Calculated properties

[rev-vdW-DF2] MgSe2 [P-3m1]: V/N = 22.5 Å^3/atom